DFT-PBEsol gives Hf2RhAu3 (space group No. 99) (uniaxially strained by -0.5% along [110]) a mean atomic volume of 17.4 Å³ per atom.

DFT-r2SCAN gives Li6YLuAs4 (space group No. 12) a mean atomic volume of 17.1 Å³ per atom.

DFT-HSE06 gives ordered LaW2Si0.5Ge1.5C (space group No. 107) (uniaxially strained by +0.8% along [110]) a mean atomic volume of 16.7 Å³ per atom.

SevenNet-l3i5 (machine-learned potential) predicts that Pb2CdSn3S6 (space group No. 12) has a mean atomic volume of 25.5 Å³ per atom.

DFT-HSE06 predicts that YInSe2 (space group No. 38) has a mean atomic volume of 24.1 Å³ per atom.

DFT-r2SCAN gives Na2Ba2BiSb (space group No. 115) a mean atomic volume of 42.4 Å³ per atom.

DFT (LDA) predicts that Ca2PtAuN (space group No. 123) has a mean atomic volume of 18.1 Å³ per atom.

DFT-PBEsol gives Na3TeF (space group No. 221) (-2.4% (001) biaxial strain) a mean atomic volume of 19.6 Å³ per atom.